Calculated properties

Hg2Zn2Se3Te (Cm), +2.4% biaxial strain in the (001) plane, other dimensions held / r2SCAN / average nearest-neighbor distance 2.565 Å / shortest center-to-vertex distance in the Se coordination polyhedron 2.470 Å / longest center-to-vertex distance in the Se coordination polyhedron 2.716 Å
LaRhF₆ (R3̄, rhombohedral) / PBEsol / formation energy from the elements -2.8 eV/atom